DFT results

r2SCAN predicts that ZnSrNaSiC6 [#164] has a B_0 of 90 GPa.
r2SCAN predicts that CuNd3O6 [#10] has a density of 6.97 g/cm3 and a signed distance to the hull of all other phases (positive above) of 14 meV per atom.
r2SCAN+rVV10 gives Hg4H5F5O4 [#4] a formation energy of -1.2 eV per atom.
r2SCAN+rVV10 predicts that TiTe4(332) [#124] (remark: perhaps lowered by a distortion) has a γ_surf of 0.4 J m-2.
r2SCAN gives BiLu4Sb3 [#221] a formation energy of -1.1 eV per atom.
r2SCAN predicts that Pt4Na3Ge4 [#217] has a formation energy of -0.6 eV per atom.
the study of doping limits (r2SCAN+rVV10, against HSE06's band edges) predicts that In5SbAs2P2 [#5] has a lowest Fermi level attainable by p-type doping, referenced to the VBM of -0.48 eV and an E_C − E_F at the n-type doping limit of -0.92 eV.
r2SCAN gives AlScO3(21-30) [#185] a γ_surf of 1.4 J m-2.